Task: estimate the rev-vdW-DF2 result for one Ag dopant at a first-layer Ti lattice site of the Ti(0001) slab (remark: magnetic, but relaxed without spin).
Answer: h_Ag above the clean-surface top atomic plane 0.19 Å, Ag offset from the lattice site 0.19 Å, shortest d(Ag–Ti) 2.89 Å, net Bader charge of Ag -1.18 e and largest atomic displacement in the host lattice 0.13 Å